| formula | space group | case | functional | remark | near-Fermi-level density of states (DOS, window half-width ≈ 0.2 eV) [states/eV per atom] |
|---|---|---|---|---|---|
| SrMgHfPt2(100) surface | I-4m2, No. 119 | 4.3 Å film | r2SCAN+SOC | doubtful | 0.791 |
| Au3InGaSb | - | (100)-oriented film, about 8 Å thick (on the ordered crystal's own axes) | SG4 | - | 0.462 |
| Zr6NbRh5(001) surface | Immm, No. 71 | 6.9 Å film | r2SCAN meta-GGA | - | 0.903 |
| NbAu4(101) surface | I4/mmm, No. 139 | 8.6 Å film | DFT (PBEsol) | - | 0.516 |
| Na2TcI6 | R-3, No. 148 | isolated sheet, 3 layers | r2SCAN meta-GGA | - | 1.190 |
| Ni2HfGe2 | P4/nmm, No. 129 | - | DFT-LDA | - | 0.458 |
| HfRuPdGa | I-4m2 | (100) surface, 10.5 Å film | DFT (PBEsol) | - | 0.531 |
| Mg4Pt2Ag(10-11) surface | R-3m, No. 166 | 11.5 Å film | HSEsol | doubtful | 0.308 |